| Formula | Case | Method | Remark | Result |
|---|---|---|---|---|
| gaseous PtCl4 | name: platinum tetrachloride | G0W0@ωB97X-D3(BJ)//ωB97X-D3(BJ) | not checked against measurements | ionization energy of occupied level 19, counted from the highest, degenerate levels grouped 25.2 eV; ionization energy of occupied level 20, counted from the highest, degenerate levels grouped 25.3 eV; ionization energy of occupied level 21, counted from the highest, degenerate levels grouped 26.0 eV |
| gaseous Ir(MeCp)(C2H4)2 | name: bis(ethylene)(methylcyclopentadienyl)iridium | G0W0@ωB97X-D3(BJ)//ωB97X-D3(BJ) | not checked against measurements | ionization energy of occupied level 19, counted from the highest, degenerate levels grouped 15.8 eV; ionization energy of occupied level 20, counted from the highest, degenerate levels grouped 17.1 eV; ionization energy of occupied level 21, counted from the highest, degenerate levels grouped 17.9 eV; ionization energy of occupied level 22, counted from the highest, degenerate levels grouped 18.3 eV; ionization energy of occupied level 23, counted from the highest, degenerate levels grouped 18.6 eV; ionization energy of occupied level 24, counted from the highest, degenerate levels grouped 19.0 eV |
| gaseous Mo(NtBu)2(NMe2)2 | name: bis(tert-butylimido)bis(dimethylamido)molybdenum | G0W0@ωB97X-D3(BJ)//ωB97X-D3(BJ) | not checked against measurements | ionization energy of occupied level 19, counted from the highest, degenerate levels grouped 15.5 eV; ionization energy of occupied level 20, counted from the highest, degenerate levels grouped 17.4 eV; ionization energy of occupied level 21, counted from the highest, degenerate levels grouped 19.6 eV; ionization energy of occupied level 22, counted from the highest, degenerate levels grouped 22.3 eV; ionization energy of occupied level 23, counted from the highest, degenerate levels grouped 22.4 eV; ionization energy of occupied level 24, counted from the highest, degenerate levels grouped 26.3 eV |
| gaseous Ru(acac)(CO) | name: (acetylacetonato)(carbonyl)ruthenium | G0W0@ωB97X-D3(BJ)//ωB97X-D3(BJ) | not checked against measurements | ionization energy of occupied level 19, counted from the highest, degenerate levels grouped 17.6 eV; ionization energy of occupied level 20, counted from the highest, degenerate levels grouped 18.2 eV; ionization energy of occupied level 21, counted from the highest, degenerate levels grouped 19.4 eV; ionization energy of occupied level 22, counted from the highest, degenerate levels grouped 22.7 eV; ionization energy of occupied level 23, counted from the highest, degenerate levels grouped 24.0 eV; ionization energy of occupied level 24, counted from the highest, degenerate levels grouped 24.7 eV |